Computed values

| compound | functional | remark | result |
|---|---|---|---|
| single W adatom at a close-packed step on the Cu(100) surface | transition-state theory on r²SCAN+rVV10 | this method missed its lab check on barriers; the adatom is metastable, as it's lower once it enters or rearranges the surface; functionals disagree on its spin; the prefactor is assumed, and may be tenfold off | rate constant k(25 °C) per path for terrace hops 600 s⁻¹; rate constant k(100 °C) per path for terrace hops 50000 s⁻¹; rate constant k(250 °C) per path for terrace hops 7.9e+06 s⁻¹; rate constant k(400 °C) per path for terrace hops 1.3e+08 s⁻¹ |
| single Cu atom adsorbed at the B step edge (triangular microfacet) of Ir(111) | transition-state theory on r²SCAN+rVV10 | this method missed its lab check on barriers; the program warned about an electronic state | rate constant k(25 °C) per path for terrace hops 3e+09 s⁻¹; rate constant k(100 °C) per path for terrace hops 1.1e+10 s⁻¹; rate constant k(250 °C) per path for terrace hops 5.2e+10 s⁻¹ |